Computed values

| crystal | symmetry | system | theory | remark | result |
|---|---|---|---|---|---|
| IrRu₃ | P3m1, No. 156 | - | optB88-vdW | - | density of states N(E) averaged over approximately EF ± 0.4 eV 0.830 states/eV per atom |
| MoRu₂Ti | P4/mmm, No. 123 | - | WC | - | mean atomic volume 14.4 A^3/atom |
| Al₃AsInPSb₂ | I2₁2₁2₁, No. 24 | - | r2SCAN meta-GGA | - | hole effective mass mh* harmonically averaged over directions 0.214 m_0 |
| Hg₅S₃Se₂ | Cm, No. 8 | under uniaxial strain of +1.6% in the [010] direction | r2SCAN meta-GGA | - | d_max from Hg to its first coordination shell 2.685 angstrom; strain averaged over the two transverse directions -0.615 % |
| Al₃InP₄S₁₂Se₄ | P1, No. 1 | - | DFT (PBEsol) | - | enthalpy of formation -0.48 eV/atom |
| Ba₃Pd₈Pt | R3̄m, No. 166 | - | PET-OMAD-S (machine-learned potential) | - | lowest optical phonon frequency at Γ (imaginary shown as negative) 61.93 1/cm |
| B₅C₂Tb₃V | Cmcm, No. 63 | - | DFT (PBE) | - | mean atomic volume 11.4 A^3/atom |
| Ca2CrO3Cl | P4/nmm | - | HSE06+D3(BJ) | - | conduction-band effective mass 1.89 m_0 |
| BiLi₉Sb₂ | Immm, No. 71 | (001) plane strained biaxially by -1.5% | r2SCAN meta-GGA | - | computed energy gap 0.90 eV |
| Al₇As₇InSb | Cm, No. 8 | - | PET-OMat-S (machine-learned potential) | without LO-TO splitting | highest Γ-point phonon frequency 366 1/cm |
| FeLa₂Rh₄Sb₃ | P4̄m2, No. 115 | - | r2SCAN meta-GGA | - | computed energy gap 0.00 eV |
| Ag₁₀Au₂GaIn₃ | Pmmm, No. 47 | cell parameters taken from Ag₁₀Au₂In₃Bi | r2SCAN meta-GGA | - | ⟨dNN⟩ 2.947 angstrom; average distance from the Ga site to its 12 nearest neighbors 2.965 angstrom |
| Nb3VS10 | Pm | - | r2SCAN+D3(BJ) | - | hole effective mass mh* harmonically averaged over directions 0.385 m_0 |
| Pt₅SSe₈Te | P3m1, No. 156 | (0001) plane strained biaxially by +2% | HSE06+D3(BJ) | - | density of states N(E) averaged over approximately EF ± 0.4 eV 0.245 states/eV per atom |
| ILi₆O₅P | F4̄3m, No. 216 | - | DFT-LDA | - | mean atomic volume 10.8 A^3/atom |
| Rh₂SnU₂ | P4/mbm, No. 127 | (001) plane strained biaxially by +1.5% | DFT (PBEsol) | doubtful: the average over energy may be far from the value at the Fermi level itself, and can even change the other way | density of states N(E) averaged over approximately EF ± 0.2 eV 2.207 states/eV per atom |
| P₄Pt₄Zr₃ | I4̄2m, No. 121 | - | HSE06 hybrid DFT | - | conduction-band effective mass 0.37 m_0 |
| KLaAs | Imm2 | - | r2SCAN meta-GGA | - | unit cell dimension a 4.536 angstrom; cell length b 5.015 angstrom; unit-cell edge length c 16.64 angstrom; density 4.439 g/cm³; ⟨dNN⟩ 3.123 angstrom |
| AgBiBr₆Rb₂ | Fm3̄m, No. 225 | under uniaxial strain of -2% in the [111] direction | HSE06@PBE | - | computed energy gap 2.08 eV |
| C₄H₁₂I₄N₂ | P1̄, No. 2 | - | HISS | - | conduction-band effective mass 1.41 m_0 |
| PdSBr | C2/m | - | CAM-B3LYP | - | computed lowest direct bandgap 5.053 eV |
| Li4SnSiS6 | Cm | - | r2SCAN+SOC | - | computed energy gap 1.88 eV |
| BaIn₂O₄ | I4/mmm, No. 139 | - | r2SCAN+D3(BJ) | - | enthalpy of formation -2.08 eV/atom |
| O₃ScV | P6₃/mmc, No. 194 | - | DFT (PBEsol) | - | net magnetization 0.40 Bohr magnetons per atom |
| Ga₂Se₄Te | I4/m, No. 87 | under uniaxial strain of +2% in the [001] direction | AM05 | - | computed lowest direct bandgap 1.770 eV |
| BiFeO₆Tl₂ | R3, No. 146 | - | PBEsol+U | not the ground state | net magnetization 0.50 Bohr magnetons per atom |
| SiC | P-4m2 | +1% biaxial strain in the (001) plane, other dimensions held | GFN1-xTB (tight binding) | - | density of states N(E) averaged over approximately EF ± 0.2 eV 0.357 states/eV per atom; energy relative to the unstrained structure 2.519 meV/atom; mean in-plane stress σ∥ (positive = tensile) 3.218 GPa |
| Co₂Ga₄Sc | R3̄m, No. 166 | - | MACE-MPA-0 (machine-learned potential) | - | elastic stiffness c44 45.86 GPa; νH 0.298; polycrystalline longitudinal elastic wave velocity vl 4.962 km s⁻¹; vt (polycrystal) 2.661 km s⁻¹; ΘD (elastic) 359.4 K |
| Ga₂Ge₂S₅ | P3̄m1, No. 164 | (0001) plane strained biaxially by -1.2% | r2SCAN+rVV10 | - | density of states N(E) averaged over approximately EF ± 0.2 eV 0.117 states/eV per atom; energy relative to the unstrained structure 2.467 meV/atom; mean in-plane stress σ∥ (positive = tensile) -1.823 GPa |
| ReSSe | P3m1, No. 156 | - | HSE06+D3(BJ) | doubtful: it includes the strain energy of another functional's geometry | enthalpy of formation -0.23 eV/atom |
| CdPb₂S₂Se | Imm2, No. 44 | - | HSE06 hybrid DFT | - | computed energy gap 1.02 eV |
| C4H4Br2 | P-1 | on the lattice of C4H4I2 | HSE06+D3 | - | conduction-band effective mass 1.77 m_0 |